Computed values

HSE run on Mg₄Pt₂PdAu (R3̄m) finished: density of states N(E) averaged over approximately E_F ± 0.4 eV = 0.271 states/eV per atom
HSE06+D3(BJ) run on TeAsI (C2/m), neutral Li interstitial, 36-atom cell, from the pure elements (remark: doubtful: it includes the strain energy of another functional's geometry) finished: formation enthalpy = -1.2 eV
SOGGA run on Hf5RuRh4, (110) film, about 9 Å thick finished: work function = 4.1 eV
r²SCAN run on IrTe5 (C2/m), (010) surface, 8.1 Å film finished: avg. NN distance r_NN = 2.649 Å, z_max − z_min of the slab's atomic positions = 6.532 Å, minimum nearest-neighbour distance = 2.510 Å